C12H28N12O2 (P-1) / r2SCAN+rVV10 / mean Bader charge on carbon atoms 0.48 e / mean Bader charge on hydrogen atoms 0.11 e / mean Bader charge on oxygen atoms -1.19 e / mean Bader charge on nitrogen atoms -0.55 e